Simulation summary

Calculations on NpCl4 (space group I41/amd) with HSE06 yield a magnetization M of 0.6 μB/atom.
Measurements on undoped As2Se3 (amorphous) find an optical gap of 1.76 eV (Tauc plot). Calculations on a Ti dopant on an As site (6-fold site) in As2Se3 (space group C2/m) (8.33% Ti) with HSE06 yield a calculated widest band gap in the vicinity of the Fermi level of 0.818 eV.
Calculations on LaZn2GaAl (space group Imm2) with PET-MAD-S 1.6 (machine-learned potential) (remark: without LO-TO splitting) yield a highest Γ-point phonon frequency of 260 cm⁻¹.
With SevenNet-0 (machine-learned potential), we obtain for F substituting for O (site 2 of 8) in Hf3ZrO8 (space group Pm) (1 in 16) an energy of substitution of 0.4 eV.